a-SiO2 (4.1 OH/nm²), tricarbonyl(trimethylenemethane)ruthenium adsorbed on a full inhibitor layer of acetic acid (bound by AcOH + OH* → C2H3O2* + H2O; 3.4 per nm²), less one molecule per cell,, A = 1.45 nm² per cell by transition-state theory on optB88-vdW//r²SCAN+rVV10 (remark: not checked against measurements; one patch of a glass that a learned potential made; the slab has a lower form; with estimated vibrations) => Arrhenius activation energy of molecular desorption at 250 °C 0.68 eV, 150 °C rate constant for desorption as the intact molecule, as log10(k/s⁻¹) 9.5, 250 °C rate constant for desorption as the intact molecule, as log10(k/s⁻¹) 11.0, 350 °C rate constant for desorption as the intact molecule, as log10(k/s⁻¹) 12.1